Computed values

Task: estimate the HSE06 result for the point defect Na_{Zn} in ordered Mg0.5Zn0.5Se [P-4m2] (an ordered alloy) (remark: this charge state isn't settled).
Answer: nearest-neighbour Na–Se distance, charge state +1 2.60 Å, off-center displacement of Na (charge state +1) 0.78 Å, nearest-neighbour Na–Se distance, charge state -1 2.69 Å and off-center displacement of Na (charge state -1) 0.02 Å